crystal  symmetry  case  method  remark  result
ScGe₂SbS₅  -  2D form, bilayer, parallel stacking, S over S  DFT-PBEsol  doubtful  work function Φ 6.42 eV
Lu2PBi  R-3m  -  PET-OMat-S (machine-learned potential)  -  V/N 25.2 Å³ per atom
InTe  -  2D form, 180°-twisted bilayer, Te-on-Te stacking  r2SCAN+rVV10  -  electron affinity χ 3.87 eV
ordered LaBr₁.₅Cl₁.₅  P6̄, No. 174  superlattice period 3 + 3  DFT-PBEsol  -  ΔEf -2.35 eV/atom
MnNi6Co  Amm2  -  SevenNet-l3i5 (machine-learned potential)  -  ΔEf -0.04 eV/atom
Si6GeCSn4  P-4m2  1 + 1 superlattice  PET-OMAD-S (machine-learned potential)  -  incompressibility 71 GPa
Ge₂N₂O  Cmc2₁, No. 36  -  PBE+D3(BJ)  -  harmonic average of the effective mass of holes over crystal directions 1.545 m0
BiSbSeTe2  -  sheet, two layers, parallel, Te over Se  DFT-HSE06  doubtful  ionization potential (IP) 4.99 eV
MoTe₂  -  2D form, bilayer, parallel stacking, Te over Te  vdW-DF-cx  -  electron affinity χ 3.88 eV
CuLi₂Sb  F4̄3m, No. 216  -  DFT-r2SCAN  -  calculated E_gap 0.76 eV
WSeS  R3m, No. 160  superlattice period 1 + 1  PBE+D3(BJ)  -  mass per unit volume 8.821 g/cc; ⟨dNN⟩ 2.452 Å; a-axis lattice constant 3.220 Å; cell length c 18.55 Å; average distance between S and its 3 nearest neighbours 2.412 Å; average distance between Se and its 3 nearest neighbours 2.533 Å
NiVPt  P4/mmm  2 + 2 superlattice  MACE-MPA-0 (machine-learned potential)  -  V/N 15.2 Å³ per atom